DFT results

Lu6WO12 (R-3) was studied in DFT-r2SCAN, where its total (electronic + ionic) dielectric constant equals 23.7.

Within DFT-r2SCAN, monoclinic Cu2ZnSiS3Se (Cm, monoclinic) is found to have a total (electronic + ionic) dielectric constant of 9.5.

rhombohedral CsTl2InCl6 (R3, rhombohedral) was studied in DFT-PBEsol, where its total (electronic + ionic) dielectric constant equals 9.3.

monoclinic AlInSSe2 (Cc, monoclinic) was studied in DFT-r2SCAN, where its total (electronic + ionic) dielectric constant equals 9.5.

trigonal ScPbIO6 (P312, trigonal) was studied in DFT-PBEsol, where its total (electronic + ionic) dielectric constant equals 18.8.

Hf3PbO8 (I-42m) was studied in DFT-r2SCAN, where its total (electronic + ionic) dielectric constant equals 152.5.

trigonal CsNaPH (P3m1, trigonal) was studied in r2SCAN+D4, where its total (electronic + ionic) dielectric constant equals 9.1.

Within DFT-PBEsol, Ir4Bi4SeS3 (R3) (remark: doubtful) is found to have a total (electronic + ionic) dielectric constant of 32.0.

Within DFT-PBEsol, rhombohedral K4LiI5 (R-3m, rhombohedral) is found to have a total (electronic + ionic) dielectric constant of 13.8.

Within DFT-PBEsol, cubic Ba2TiPdO6 (Fm-3m, cubic) (remark: doubtful) is found to have a total (electronic + ionic) dielectric constant of 66.2.

KZn2BO3Br2 (R32) was studied in DFT-PBEsol, where its total (electronic + ionic) dielectric constant equals 5.2.

Within DFT-r2SCAN, hexagonal CsScS2 (P6_3/mmc, hexagonal) is found to have a total (electronic + ionic) dielectric constant of 13.8.

Within DFT-r2SCAN, Cs4TlCl5 (I4) (+1.2% uniaxial strain along [100]) is found to have a total (electronic + ionic) dielectric constant of 8.4.

monoclinic Rb2OsO2F4 (C2/m, monoclinic) was studied in DFT-r2SCAN, where its total (electronic + ionic) dielectric constant equals 7.3.

Within r2SCAN+D3(BJ), CaThF6 (Fm-3m) is found to have a total (electronic + ionic) dielectric constant of 5.2.

Within DFT-PBEsol, rhombohedral potassium iodate (R3c, rhombohedral) is found to have a total (electronic + ionic) dielectric constant of 10.1. Experiment gives KIO3 (P1) a static permittivity of 16.85 (298 K, at 2 MHz).

Within DFT-PBEsol, KLi2SbSe2S2 (Fmm2) is found to have a total (electronic + ionic) dielectric constant of 8.6.

tetragonal Sr2Ca2SbBiO (I4mm, tetragonal) ([001] axis strained uniaxially by -1%) was studied in DFT-PBEsol (remark: doubtful), where its total (electronic + ionic) dielectric constant equals 20.8.

tetragonal BaAu2O4 (I4_1/a, tetragonal) (uniaxial [001] strain of +2.4%, laterally clamped) was studied in DFT-r2SCAN, where its total (electronic + ionic) dielectric constant equals 10.7.

cubic CsKTe (F-43m, cubic) was studied in DFT-PBEsol, where its total (electronic + ionic) dielectric constant equals 6.5.

LiLu2NbO6 (R3) (on the lattice of LiSc2NbO6) was studied in DFT-r2SCAN, where its total (electronic + ionic) dielectric constant equals 15.2.

Within DFT-PBEsol, hexagonal KInO2 (P6_3/mmc, hexagonal) ((11-20) biaxial strain, ε∥ = +2%, ε⊥ = 0) is found to have a total (electronic + ionic) dielectric constant of 11.5.

Within DFT-r2SCAN, orthorhombic CaCdZn2S4 (Amm2, orthorhombic) is found to have a total (electronic + ionic) dielectric constant of 8.6.

monoclinic MgGa2Se2Te2 (C2, monoclinic) ((100) plane strained biaxially by +1%) was studied in DFT-r2SCAN, where its total (electronic + ionic) dielectric constant equals 9.6.

BiYF6 (Fm-3m) was studied in DFT-r2SCAN, where its total (electronic + ionic) dielectric constant equals 7.4.

chalcopyrite CuBSe2 (I-42d, tetragonal) was studied in DFT-r2SCAN, where its total (electronic + ionic) dielectric constant equals 9.9.

Within DFT-r2SCAN, Li2ClI (I-42d) (-3% biaxial strain in the (001) plane) is found to have a total (electronic + ionic) dielectric constant of 4.9.

monoclinic Rb5Na3S4 (Pm, monoclinic) was studied in DFT-r2SCAN, where its total (electronic + ionic) dielectric constant equals 8.7.

Within DFT-r2SCAN, monoclinic KNa2PO3S (Cm, monoclinic) ((001) plane strained biaxially by -0.5%) is found to have a total (electronic + ionic) dielectric constant of 6.4.

Within DFT-PBEsol, tetragonal Ca3PbS4 (P4/mmm, tetragonal) (remark: doubtful) is found to have a total (electronic + ionic) dielectric constant of 21.0.

Within DFT-r2SCAN, orthorhombic Zn3Se2Te (Imm2, orthorhombic) ((001) plane strained biaxially by -1.5%) is found to have a total (electronic + ionic) dielectric constant of 9.8.

hexagonal CsRbLa2O4 (P-6m2, hexagonal) ((0001) plane strained biaxially by +3%) was studied in r2SCAN+D3(BJ), where its total (electronic + ionic) dielectric constant equals 23.2.